{"compound": "PbHgS₂", "space_group": "P3m1", "method": "DFT (r2SCAN)", "CBM effective mass [mₑ]": 0.20}
{"compound": "LiAuTa2O6", "space_group": "R3", "method": "SevenNet-l3i5 (machine-learned potential)", "remark": "without LO-TO splitting", "highest optical phonon frequency at Γ [cm⁻¹]": 847}